formula & space group & method & atomic volume [Å³/atom] \\
\hline
cubic AlV₃ & Fm-3m & MS2 & 14 \\